A neutral phosphorus vacancy (V(P)) in isokite (CaMgPO₄F) (48-atom cell, from the pure elements) was studied in DFT (PBEsol), where its energy of formation equals 12.68 eV.

Within r2SCAN meta-GGA, Pb substituting for Ga in Ti2ZnGa [P4/mmm] (1 in 8) is found to have a DOS near E_F (about ±0.4 eV) of 0.801 states/eV per atom.

NiPtSi₂ [#31] was studied in PET-OMat-S (machine-learned potential), where its K_0 equals 169 GPa.

The (010) surface of Cd4HgS4Se [Imm2] (8.3 Å film) was studied in r2SCAN meta-GGA, where its specific surface energy equals 0.38 J/m².